DFT results

compound  symmetry  system  theory  result
orthorhombic disilicon dinitride oxide  Cmc2<sub>1</sub>, #36  vanadium at the Si position, net charge -1, spin quantum number 1, approx. C1 local symmetry  HSE06  net spin on all the N atoms 0.09 electrons; net spin on all the O atoms 0.03 electrons; net spin on all the Si atoms 0.05 electrons; net spin on all the V atoms 1.83 electrons
cubic yttrium oxide  Ia-3, #206  pair made of Si at the Y position and N at the O position (Si<sub>Y</sub>–N<sub>O</sub>), q = +3, S = 1/2, 6-fold coordinated Y site with a mean O–Y distance of 2.28 Å, approximate C1 symmetry  HSE06  net spin on all the N atoms 0.74 electrons; net spin on all the O atoms 0.26 electrons; net spin on all the Si atoms 0.00 electrons; net spin on all the Y atoms 0.00 electrons